Computed values

Compound & Symmetry & Case & Functional & Remark & Result \\
\hline
ZrRh$_{2}$Li & P4/mmm & - & PBEsol & - & bulk modulus K 155 GPa \\
Ti6Ga2C & P4/mmm & +2% uniaxial strain along [001] & r2SCAN & without LO-TO splitting & top zone-centre optical mode 718 cm⁻¹ \\
In7PAs6 & R3m & -1% uniaxial strain along [11-20] & HISS & - & average volume per atom 27.3 Å³ per atom \\
AuInTe$_{2}$ & I$\bar{4}$2d & - & r2SCAN & - & average volume per atom 33.4 Å³ per atom \\
LiPbSb & P4/nmm & - & r2SCAN & - & average lattice thermal conductivity at 300 K 0.698 W/m-K; κ$_{lat}$ ⊥ c at 300 K 0.720 W/m-K; κ$_{L}$ along the c axis at 300 K 0.655 W/m-K; average κ$_{L}$ at 300 K (isotopically pure) 0.705 W/m-K \\
Zr$_{4}$RuPd & P4/mmm & - & r2SCAN & - & a 3.295 angstrom; lattice parameter c 10.78 angstrom; volumetric mass density 8.118 g/cm^3; avg. NN distance r$_{NN}$ 2.865 angstrom \\
Hf$_{4}$NbWAl$_{6}$ & C2/m & - & optB86b-vdW & doubtful: it includes the strain energy of another functional's geometry & formation energy per atom -0.28 eV/atom \\
hafnium trisulphide (HfS$_{3}$) & P2$_{1}$/m & +3% [100] uniaxial strain & optB88-vdW & - & strain energy per atom 5.544 meV atom⁻¹; σ$_{uniaxial}$ (tensile > 0) 2.759 GPa \\
chalcopyrite MgSiAs2 & I-42d & - & LDA & - & average volume per atom 22.7 Å³ per atom \\
Ba$_{2}$Sr$_{2}$Li$_{3}$AgAs$_{4}$ & Imm2 & - & r2SCAN & - & longitudinal sound velocity v$_{l}$ (polycrystalline) 4.283 km s⁻¹; polycrystalline transverse sound velocity 2.623 km s⁻¹; Debye temperature (elastic) 291.9 K \\
CdGa$_{4}$P$_{4}$Se & R3m & +0.5% [0001] uniaxial strain & MACE-MPA-0 (machine-learned potential) & - & strain energy per atom 0.200 meV atom⁻¹; σ$_{uniaxial}$ (tensile > 0) 0.575 GPa \\
ordered Ru$_{2}$NiAl$_{0.5}$Ga$_{2.5}$ & I4mm & - & PBEsol & - & formation energy per atom -0.41 eV/atom \\
K$_{2}$BiF$_{6}$ & P$\bar{3}$m1 & - & HSE06 & - & computed VBM–CBM gap 0.00 eV \\
HfPb2GeO8 & Cmmm & - & r2SCAN+rVV10 & - & formation energy per atom -1.87 eV/atom \\
Mo$_{4}$RuAlN$_{2}$ & P$\bar{6}$m2 & - & PBEsol & - & elastic stiffness c33 474.5 GPa; elastic stiffness c44 112.8 GPa; Poisson's ratio ν$_{H}$ in the Hill approximation 0.335; longitudinal sound velocity v$_{l}$ (polycrystalline) 6.771 km s⁻¹; polycrystalline transverse sound velocity 3.372 km s⁻¹; Debye temperature (elastic) 487.1 K \\
Pd2AuZn3 & P4/mmm & +1.5% biaxial strain in the (001) plane & LDA (VWN) & - & near-Fermi-level density of states (DOS, window half-width ≈ 0.2 eV) 0.330 states/eV per atom \\
VMoN & P4/nmm & - & PBEsol & without LO-TO splitting & top zone-centre optical mode 626 cm⁻¹ \\
Na$_{2}$AgAsS$_{4}$ & I$\bar{4}$ & - & PBEsol & doubtful: two programs disagree under PBEsol & Poisson's ratio ν$_{H}$ in the Hill approximation 0.351; polycrystalline transverse sound velocity 1.768 km s⁻¹; Debye temperature (elastic) 209.2 K \\
PdTeO4 & C2/c & - & DSH & - & computed VBM–CBM gap 3.15 eV \\
Cu$_{2}$ZrP$_{2}$ & P$\bar{3}$m1 & - & LDA & - & near-Fermi-level density of states (DOS, window half-width ≈ 0.2 eV) 0.147 states/eV per atom \\
calcium monoaluminate (CaAl$_{2}$O$_{4}$) & P2$_{1}$/m & biaxially strained by +0.8% in the (001) plane & HLE17 & - & computed VBM–CBM gap 6.38 eV \\
KAgPbF$_{6}$ & P312 & - & optB88-vdW & - & computed VBM–CBM gap 0.53 eV \\
Gd$_{5}$YAg$_{4}$Al$_{2}$ & I4/mmm & - & PBEsol & - & formation energy per atom -0.35 eV/atom \\
V$_{3}$Cr & P4/mmm & - & SevenNet-l3i5 (machine-learned potential) & - & elastic stiffness c44 42.93 GPa; Poisson's ratio ν$_{H}$ in the Hill approximation 0.384; longitudinal sound velocity v$_{l}$ (polycrystalline) 6.424 km s⁻¹; polycrystalline transverse sound velocity 2.784 km s⁻¹; Debye temperature (elastic) 399.7 K \\